Compound & Symmetry & System & experiment & Method & Result \\
\hline
ZrWFe & Cmcm & - & - & PBE & density 11.16 g/cm3; formation energy ΔEcp relative to the most competing phases 91 meV per atom; cohesive energy (E_coh) 6.63 eV atom⁻¹; DOS at the Fermi level 0.97 per eV per atom \\
KCuScSe₃ & Cmcm & - & - & r2SCAN+rVV10 & density 4.49 g/cm3; cohesive energy (E_coh) 4.19 eV atom⁻¹; DOS at the Fermi level 0.624 per eV per atom \\
Ge5As2Te8 & P-3m1 & - & density = 6.2 g/cm³ (trigonal, direct measurement) & r2SCAN+rVV10 & density 6.33 g/cm3; formation energy ΔEcp relative to the most competing phases 37 meV per atom; cohesive energy (E_coh) 3.11 eV atom⁻¹ \\
ThTl2Po3 & C2/m & - & - & r2SCAN+rVV10 & density 9.05 g/cm3; cohesive energy (E_coh) 3.77 eV atom⁻¹ \\
KCuNiF₆ & P4/nmm & - & - & r2SCAN+U & density 3.93 g/cm3; formation energy ΔEcp relative to the most competing phases 32 meV per atom; DOS at the Fermi level 0.12 per eV per atom \\
LiAg₂VO₄ & Pc & - & - & r2SCAN & density 5.31 g/cm3; formation energy ΔEcp relative to the most competing phases 13 meV per atom; cohesive energy (E_coh) 4.60 eV atom⁻¹ \\
KBaTa₂S₆ & P3̄m1 & - & - & PBEsol & density 5.26 g/cm3; DOS at the Fermi level 0.09 per eV per atom \\
Co9Se8 & P1 & - & - & r2SCAN & density 5.92 g/cm3; cohesive energy (E_coh) 3.87 eV atom⁻¹; DOS at the Fermi level 0.167 per eV per atom \\
MgZrPt₂ & P4/mmm & - & - & r2SCAN & density 12.00 g/cm3; formation energy ΔEcp relative to the most competing phases 76 meV per atom; cohesive energy (E_coh) 5.67 eV atom⁻¹; DOS at the Fermi level 0.52 per eV per atom \\
V₈Ir & R3̄ & no spin & - & r2SCAN & density 8.38 g/cm3; cohesive energy (E_coh) 5.22 eV atom⁻¹; DOS at the Fermi level 1.066 per eV per atom \\
Cs2PbHgCl6 & C2/m & - & - & r2SCAN+rVV10 & density 4.77 g/cm3; formation energy ΔEcp relative to the most competing phases 28 meV per atom; cohesive energy (E_coh) 2.97 eV atom⁻¹ \\
potassium metagallate & P2₁2₁2₁ & - & KGaO2 (Pbca): density = 3.78 g/cm³ & r2SCAN & density 3.90 g/cm3; formation energy ΔEcp relative to the most competing phases -140 meV per atom; cohesive energy (E_coh) 4.39 eV atom⁻¹ \\
Cr2F5 & C2/m & - & - & r2SCAN+U & density 3.27 g/cm3; formation energy ΔEcp relative to the most competing phases 52 meV per atom \\
VMo₃O₆ & R32 & - & - & r2SCAN+U & density 6.25 g/cm3; formation energy ΔEcp relative to the most competing phases 13 meV per atom \\
Nb5B2P & I4/mcm & - & - & PBEsol & density 7.90 g/cm3; DOS at the Fermi level 0.23 per eV per atom \\
iron(II) molybdate & F4̄3m & - & FeMoO4 (β (MnMoO4 type, monoclinic), C2/m): density = 4.368 g/cm³ (X-ray density) & r2SCAN & density 2.35 g/cm3; formation energy ΔEcp relative to the most competing phases 103 meV per atom; cohesive energy (E_coh) 5.44 eV atom⁻¹ \\